{"formula": "Sc2Ge2Se5", "sg": "P-3m1, #164", "xc": "vdW-DF-cx", "electron band mass [mₑ]": 0.26}
{"formula": "RbOH", "sg": "Cmcm", "case": "+1.5% shear strain between [010] and [001]", "xc": "LDA", "electron band mass [mₑ]": 0.39}
{"formula": "ordered Hg0.5Mg0.5S", "sg": "P3m1, #156", "xc": "GGA-PBEsol", "electron band mass [mₑ]": 0.11}
{"formula": "ordered Mg0.25Cd0.5Zn0.25S", "sg": "P3m1, #156", "case": "uniaxial [1-100] strain of +2%, laterally clamped", "xc": "r²SCAN", "electron band mass [mₑ]": 0.20}
{"formula": "Al3As2Sb", "sg": "P3m1, #156", "xc": "GGA-PBEsol", "remark": "doubtful", "electron band mass [mₑ]": 0.10}
{"formula": "silver rhenium oxide (AgReO4)", "sg": "I41/a, #88", "case": "+3.6% equibiaxial strain in (100)", "xc": "GGA-PBEsol", "electron band mass [mₑ]": 1.01}
{"formula": "ordered AgTa0.5Nb0.5O3", "sg": "R3, #146", "xc": "PW91", "electron band mass [mₑ]": 0.68}
{"formula": "SnSi5Ge6", "sg": "C2", "case": "-1% biaxial strain in the (010) plane", "xc": "GFN1-xTB (tight binding)", "remark": "doubtful", "electron band mass [mₑ]": 0.31}
{"formula": "ordered Ge0.25Si0.75O2", "sg": "C2/m, #12", "case": "external pressure of 2 GPa", "xc": "GGA-PBEsol", "electron band mass [mₑ]": 0.45}
{"formula": "HgKAs3O6", "sg": "R3, #146", "xc": "GGA-PBEsol", "remark": "doubtful", "electron band mass [mₑ]": 1.02}
{"formula": "Li2PbWO6", "sg": "P4/m", "xc": "WC", "remark": "doubtful: the gap is so narrow that the bands may be inverted", "electron band mass [mₑ]": 0.21}
{"formula": "gallium indium phosphide (GaIn6P7)", "sg": "R3m, #160", "case": "-1.6% equibiaxial strain in (0001)", "xc": "r²SCAN", "electron band mass [mₑ]": 0.11}
{"formula": "Ba2Sb2O5", "sg": "P21/c, #14", "case": "+2% equibiaxial strain in (001)", "xc": "GGA-PBE", "electron band mass [mₑ]": 0.56}
{"formula": "magnesium palladium oxide (Mg4PdO6)", "sg": "R-3c, #167", "xc": "r²SCAN", "electron band mass [mₑ]": 0.62}
{"formula": "ordered Mg0.2Cd0.2Zn0.6O", "sg": "R3m, #160", "xc": "LDA", "electron band mass [mₑ]": 0.12}
{"formula": "BiSb3Te6", "case": "freestanding sheet, under an in-plane biaxial strain of +1%", "xc": "PBEsol+D3(BJ)", "electron band mass [mₑ]": 0.09}